First-principles data

We ran RPBE on r2SCAN geometries on W<sub>Sc</sub> in AlSc in Pm-3m, cubic (remark: not checked against measurements) and found that its W impurity formation energy, referenced to bulk W and bulk Sc is 2.17 eV. We ran PBEsol on r2SCAN geometries on Y<sub>Si</sub> in titanium silicon carbide (Ti<sub>3</sub>SiC<sub>2</sub>) in P6<sub>3</sub>/mmc, hexagonal (remark: not checked against measurements) and found that its Y impurity formation energy, referenced to bulk Y and bulk Si is 2.18 eV. We ran r2SCAN meta-GGA on interstitial Sb in NiSi in Pnma (remark: not checked against measurements; it pushes an atom of Si off its site) and found that its Sb defect formation energy (reference: elemental bulk Sb) is 4.81 eV. When Ti<sub>Ru</sub> in Al<sub>3</sub>Ru<sub>2</sub> in I4/mmm, tetragonal is calculated with optB86b-vdW on r2SCAN geometries (remark: not checked against measurements), the Ti impurity formation energy, referenced to bulk Ti and bulk Ru is 0.92 eV.